DFT results

| crystal | system | functional | remark | gallium-71 quadrupolar coupling C_Q [MHz] |
|---|---|---|---|---|
| non-crystalline In–Ga–Zn oxide with [In]:[Ga]:[Zn] = 1:4:1 | Ga atom (bonded to 4 O at 1.82 to 1.88 Å) (the highest in coupling of 3 such), sample 6, generated by quenching, no defect introduced | r2SCAN with semicore states | such values missed their lab check; a learned potential made the glass | 33.9 |
| non-crystalline In–Ga–Zn oxide with [In]:[Ga]:[Zn] = 3:1:1 | Ga atom (bonded to 6 O; 3.08 Å from the defect) at interstitial H (charge -1; as a hydroxyl; nearest metals Ga at 2.5 Å, In at 2.7 Å, Ga at 2.7 Å, In at 2.9 Å and Ga at 3.1 Å) | LAK on r2SCAN geometries | such values missed their lab check; a learned potential made the glass; it may ionize in a larger cell; metals trap two of the electrons, and in HSE06 such forms are almost never as stable as charge +1; includes a lasting rearrangement of the glass | 10.3 |